{"compound": "WMo2N3", "space_group": "P-3m1", "system": "(0001) biaxial strain, ε = -1.6%", "method": "PBEsol", "density of states within about 0.4 eV of the Fermi level [states/eV per atom]": 0.461, "energy relative to the unstrained cell [meV/atom]": 11.77, "mean in-plane stress, positive in tension [GPa]": -11.90}
{"compound": "AgScOS", "space_group": "P3m1", "system": "on the lattice of AgInOS", "method": "PBEsol", "mean distance to the nearest neighbour [Å]": 2.286, "mean distance from the Sc site to its 4 nearest neighbours [Å]": 2.222}